crystal, case, theory, remark, m_sph of the departing fragment at t = 245.04 fs [μB], m_sph of the departing fragment at t = 317.03 fs [μB]
"m-HfO2(001), bare and reconstructed, then with O replaced by 2 Cl at 2.8 per nm²", "recoil ejection of HfCl2 from the surface, outward-normal kick to the whole HfCl2 group incl. shared ligands, 3 Hf-O and 2 Cl-Hf bonds to the surface, Hf 2.27 Å below the highest atom, 1.06 nm² cell, 0 K, one trajectory, 11.56 eV recoil, departing fragment = kicked atoms plus ligands that stayed on them, minus any that broke away", r2SCAN molecular dynamics, "may be off, as the trajectory didn't conserve energy well", 0.00, 0.00